Computed values

formula  space group  functional  E_f [eV atom⁻¹]
strontium lithium aluminum nitride (LiSrAl3N4)  P-1  B3LYP  -1.38